Computed values

Task: estimate the HSE06 result for a substitutional Ti impurity at the Zr site in monoclinic O2Zr (space group P21/c, monoclinic) (charge -2, spin 1, about C1 symmetry, nucleus: O with 3 Zr at 2.12 to 2.18 Å and 1 Ti at 2.35 Å, 2.35 Å from the atom with the most spin).
Answer: isotropic part of the ¹⁷O hyperfine tensor 0.80 MHz, axial component of the ¹⁷O hyperfine tensor, (A∥ − A_iso)/2 0.70 MHz, ¹⁷O quadrupole coupling constant 0.85 MHz, EFG asymmetry parameter η 0.76, Voronoi atomic spin population ρ 0.031 electrons and p-orbital spin population in the atom's PAW sphere 0.003 electrons

Q: What does DD-PBE0 on HSE06 geometries give for a substitutional C impurity at the O site adjacent to a substitutional C impurity at the O site in monoclinic Ga2O3 (charge -1, spin 1/2, on the O site with 3 Ga at a mean 1.87 Å and the O site with 3 Ga at a mean 1.87 Å, about C2h symmetry, nucleus: O with 3 Ga at 1.83 to 1.96 Å, 3.18 Å from the atom with the most spin, mean of 4 alike)?
A: The isotropic part of the ¹⁷O hyperfine tensor is -0.68 MHz, the axial component of the ¹⁷O hyperfine tensor, (A∥ − A_iso)/2 is -0.94 MHz, the ¹⁷O quadrupole coupling constant is 5.02 MHz and the Voronoi atomic spin population ρ is 0.005 electrons.

Task: estimate the PBEsol on HSE06 geometries result for a substitutional Co impurity at the Ga site in GaInO4Zn (space group P2/m, monoclinic) (Ga and Zn ordered in rows, charge +1, spin 3/2, about Cs symmetry, nucleus: O with 1 Ga at 1.93 Å, 1 Co at 1.96 Å and 2 Zn at 2.03 Å, 1.96 Å from the atom with the most spin) (remark: the ground state is unsure).
Answer: isotropic part of the ¹⁷O hyperfine tensor -0.33 MHz, axial component of the ¹⁷O hyperfine tensor, (A∥ − A_iso)/2 1.53 MHz, ¹⁷O quadrupole coupling constant -2.70 MHz and Voronoi atomic spin population ρ -0.037 electrons

Q: What does PBEsol on HSE06 geometries give for an Al vacancy adjacent to a substitutional C impurity at the Al site in α-Al2O3 (space group R-3c, rhombohedral) (charge -1, spin 1/2, about C1 symmetry, nucleus: O with 3 Al at 1.77 to 1.86 Å, 3.14 Å from the atom with the most spin)?
A: The isotropic part of the ¹⁷O hyperfine tensor is -5.59 MHz, the axial component of the ¹⁷O hyperfine tensor, (A∥ − A_iso)/2 is -10.7 MHz, the ¹⁷O quadrupole coupling constant is 1.51 MHz and the Voronoi atomic spin population ρ is 0.070 electrons.

Q: What does r2SCAN on HSE06 geometries give for an O vacancy in ordered Hf0.5Zr0.5O2 (space group Pc, monoclinic) (polar orthorhombic phase, Hf and Zr in alternate (001) planes, charge +1, spin 1/2, on the O site with 1 Hf and 2 Zr at a mean 2.11 Å, about C1 symmetry, nucleus: O with 2 Zr at 2.06 to 2.13 Å and 1 Hf at 2.15 Å, 2.13 Å from the atom with the most spin) (remark: in a test radical the isotropic part was over 25% off the all-electron value)?
A: The isotropic part of the ¹⁷O hyperfine tensor is -10.7 MHz and the axial component of the ¹⁷O hyperfine tensor, (A∥ − A_iso)/2 is -3.52 MHz.

Q: What does PBEsol on HSE06 geometries give for B on Si's site next to B on Si's site in α-quartz SiO2 (space group P3221) (charge -1, spin 1/2, about C1 symmetry, nucleus: O with 2 B at 1.59 to 1.61 Å, with the most spin)?
A: The isotropic part of the ¹⁷O hyperfine tensor is -34.7 MHz, the axial component of the ¹⁷O hyperfine tensor, (A∥ − A_iso)/2 is -111 MHz, the ¹⁷O quadrupole coupling constant is -9.85 MHz and the Voronoi atomic spin population ρ is 0.727 electrons.

Q: What does HSE06 give for a substitutional Mo impurity at the Hf site in baddeleyite-type HfO2 (charge -3, spin 1/2, about C1 symmetry, nucleus: O with 2 Hf at 1.95 to 1.99 Å and 1 Mo at 2.04 Å, 2.04 Å from the atom with the most spin) (remark: this charge is never the stable one)?
A: The isotropic part of the ¹⁷O hyperfine tensor is -2.86 MHz, the axial component of the ¹⁷O hyperfine tensor, (A∥ − A_iso)/2 is -7.95 MHz, the ¹⁷O quadrupole coupling constant is -2.33 MHz, the EFG asymmetry parameter η is 0.74, the Voronoi atomic spin population ρ is 0.048 electrons and the p-orbital spin population in the atom's PAW sphere is 0.028 electrons.

Q: What does DD-PBE0 on HSE06 geometries give for a substitutional Ge impurity at the Hf site in HfO4Si (space group I41/amd, tetragonal) (charge -1, spin 1/2, about C2v symmetry, nucleus: O with 1 Si at 1.62 Å, 1 Ge at 2.17 Å and 1 Hf at 2.18 Å, 2.17 Å from the atom with the most spin, mean of 2 alike) (remark: this charge is never the stable one)?
A: The isotropic part of the ¹⁷O hyperfine tensor is -95.6 MHz, the axial component of the ¹⁷O hyperfine tensor, (A∥ − A_iso)/2 is -12.5 MHz, the ¹⁷O quadrupole coupling constant is 3.53 MHz and the Voronoi atomic spin population ρ is 0.081 electrons.

Task: estimate the r2SCAN on HSE06 geometries result for a vacancy of Si in Si2N2O (space group Cmc21) (charge -1, spin 1/2, about C1 symmetry, nucleus: O with 2 Si at 1.63 to 1.81 Å, 3.05 Å from the atom with the most spin) (remark: this charge is never the stable one; in a test radical the isotropic part was over 25% off the all-electron value).
Answer: isotropic part of the ¹⁷O hyperfine tensor -8.74 MHz and axial component of the ¹⁷O hyperfine tensor, (A∥ − A_iso)/2 -2.83 MHz

Task: estimate the PBEsol on HSE06 geometries result for a vacancy of Zn in wurtzite ZnO (space group P63mc) (charge 0, spin 1, about Cs symmetry, nucleus: O with 4 Zn at 1.96 to 1.98 Å, 3.02 Å from the atom with the most spin, mean of 2 alike).
Answer: isotropic part of the ¹⁷O hyperfine tensor -0.39 MHz, axial component of the ¹⁷O hyperfine tensor, (A∥ − A_iso)/2 -2.87 MHz, ¹⁷O quadrupole coupling constant -0.49 MHz and Voronoi atomic spin population ρ 0.037 electrons

Q: What does HSE06 give for a Ti vacancy in anatase O2Ti (charge 0, spin 1, about C1 symmetry, nucleus: O with 1 O at 1.21 Å and 2 Ti at 2.47 to 2.69 Å, 1.21 Å from the atom with the most spin) (remark: the state is in doubt)?
A: The isotropic part of the ¹⁷O hyperfine tensor is -38.1 MHz, the axial component of the ¹⁷O hyperfine tensor, (A∥ − A_iso)/2 is 42.1 MHz, the ¹⁷O quadrupole coupling constant is -9.12 MHz, the EFG asymmetry parameter η is 0.04, the Voronoi atomic spin population ρ is 0.894 electrons and the PAW-sphere s spin population of the atom is 0.014 electrons.